With rev-vdW-DF2, we obtain for the surface reaction Ta(CH₃CH(CH₂)CH₃)Cl₄(ads) + H(ads) → TaCl₄(ads) + CH₃CH(CH₃)CH₃(ads) on aluminum-terminated Al₃Ta(110) a length of the breaking Ta-C bond in the transition state of 2.48 Å, a forming C-H bond distance at the TS of 1.44 Å, a transition-state imaginary-mode wavenumber with immobile slab atoms, sign dropped of 787 1/cm, a Bader charge on the adsorbate in the transition state (net) of -1.92 e and a zero-point vibrational energy correction to the forward reaction barrier of 0.00 eV.
Calculations on the reaction Ta(CH₃)₂* + H* → Ta(CH₃)* + CH₄* on Si-terminated TaSi₂(10-12) with rev-vdW-DF2 yield a length of the breaking Ta-C bond in the transition state of 2.38 Å, a forming C-H bond distance at the TS of 1.54 Å, a transition-state imaginary-mode wavenumber with immobile slab atoms, sign dropped of 1000 1/cm, a Bader charge on the adsorbate in the transition state (net) of 0.39 e and a zero-point vibrational energy correction to the forward reaction barrier of 0.02 eV.